Computed values

S4Se3Sn6Te [P1, No. 1] by PET-OMat-S (machine-learned potential) => polycrystalline shear modulus in the Voigt-Reuss-Hill approximation 7.26 GPa, E_VRH 19.57 GPa, largest normal-mode wavenumber at the simulation cell's Brillouin-zone center 226.1 cm-1, mixing enthalpy with respect to C2/m Sn3Te2S2 and C2/m Sn3Se2S2 3.768 meV/atom, VRH Poisson's ratio 0.348, v_L (polycrystal) 2.502 km/s
Co3Ti4 [P6_3/m, No. 176] by MEAM (force field) => polycrystalline shear modulus in the Voigt-Reuss-Hill approximation 64.49 GPa, E_VRH 169.6 GPa, elastic modulus C11 233.8 GPa, elastic modulus C12 110.9 GPa, elastic modulus C13 111.0 GPa, elastic modulus C33 243.2 GPa
Ti8N3O2 [C2/m] by MACE-MPA-0 (machine-learned potential) => polycrystalline shear modulus in the Voigt-Reuss-Hill approximation 77.43 GPa, E_VRH 202.3 GPa, VRH Poisson's ratio 0.306, v_L (polycrystal) 7.389 km/s, isotropic aggregate V_S 3.905 km/s, Debye temperature Θ_D from the average sound velocity 575.9 K
Cd2Hg3S2Te3 [R3m, No. 160] by Stillinger-Weber (force field) => polycrystalline shear modulus in the Voigt-Reuss-Hill approximation 19.15 GPa, E_VRH 50.71 GPa, elastic modulus C11 73.56 GPa, elastic modulus C12 34.61 GPa, elastic modulus C13 33.37 GPa, elastic modulus C33 83.07 GPa
AlGaGe4Sb2 [I-4, No. 82] by PET-OMat-S (machine-learned potential) => polycrystalline shear modulus in the Voigt-Reuss-Hill approximation 29.51 GPa, E_VRH 73.26 GPa, largest normal-mode wavenumber at the simulation cell's Brillouin-zone center 338.1 cm-1, mixing enthalpy with respect to I-42d GaGe2Sb and I-42d AlGe2Sb 1.195 meV/atom, VRH Poisson's ratio 0.241, hardness (Vickers, empirical estimate) 4.456 GPa
Y2Cu8AlGa3 [P-4m2] by SevenNet-l3i5 (machine-learned potential) => polycrystalline shear modulus in the Voigt-Reuss-Hill approximation 32.37 GPa, E_VRH 88.37 GPa, largest normal-mode wavenumber at the simulation cell's Brillouin-zone center 384.8 cm-1, mixing enthalpy with respect to I4/mmm YCu4Al2 and I4/mmm YCu4Ga2 -4.838 meV/atom, VRH Poisson's ratio 0.365, v_L (polycrystal) 4.580 km/s
Br2Cl3Cs2In [Fmm2, No. 42] by PET-OMat-S+D3(BJ) (machine-learned potential) => polycrystalline shear modulus in the Voigt-Reuss-Hill approximation 3.45 GPa, E_VRH 9.31 GPa, largest normal-mode wavenumber at the simulation cell's Brillouin-zone center 298.6 cm-1, mixing enthalpy with respect to I4mm Cs2InCl5 and I4mm Cs2InBr5 2.409 meV/atom, VRH Poisson's ratio 0.349, v_L (polycrystal) 2.061 km/s
Ag2GaGeInO6 [C2, No. 5] by MACE-MPA-0 (machine-learned potential) => polycrystalline shear modulus in the Voigt-Reuss-Hill approximation 33.80 GPa, E_VRH 90.64 GPa, largest normal-mode wavenumber at the simulation cell's Brillouin-zone center 593.6 cm-1, mixing enthalpy with respect to C2/m Ag2In2GeO6 and C2/m Ag2Ga2GeO6 12.65 meV/atom, VRH Poisson's ratio 0.341, v_L (polycrystal) 4.842 km/s
Sc6Ru5Ag [Immm] by SevenNet-0 (machine-learned potential) => polycrystalline shear modulus in the Voigt-Reuss-Hill approximation 32.72 GPa, E_VRH 91.10 GPa, VRH Poisson's ratio 0.392, v_L (polycrystal) 5.085 km/s, isotropic aggregate V_S 2.143 km/s, Debye temperature Θ_D from the average sound velocity 279.8 K
Y4Hf2ZrO12 [P1] by SevenNet-l3i5+D3(BJ) (machine-learned potential) => polycrystalline shear modulus in the Voigt-Reuss-Hill approximation 76.66 GPa, E_VRH 199.0 GPa, largest normal-mode wavenumber at the simulation cell's Brillouin-zone center 715.6 cm-1, mixing enthalpy with respect to P-1 Y4Zr3O12 and P-1 Y4Hf3O12 -1.804 meV/atom, VRH Poisson's ratio 0.298, v_L (polycrystal) 6.373 km/s
Al3CrLa2 [P6_3/mmc, No. 194] by MACE-MPA-0 (machine-learned potential) => polycrystalline shear modulus in the Voigt-Reuss-Hill approximation 37.70 GPa, E_VRH 94.69 GPa, elastic modulus C11 99.38 GPa, elastic modulus C12 38.51 GPa, elastic modulus C13 45.76 GPa, elastic modulus C33 129.3 GPa
NiSe4Y5 [I4/m, No. 87] by MACE-MPA-0 (machine-learned potential) => polycrystalline shear modulus in the Voigt-Reuss-Hill approximation 37.78 GPa, E_VRH 94.76 GPa, elastic modulus C11 123.0 GPa, elastic modulus C12 36.72 GPa, elastic modulus C13 25.61 GPa, elastic modulus C33 157.9 GPa